DFT results

LiCoSiO4 (space group No. 91); r2SCAN+U; shear modulus G 115 GPa; Young's modulus E 287 GPa
LiPtRhO4 (space group Imma), (110) surface; DFT-r2SCAN; specific surface energy 1.55 J/m^2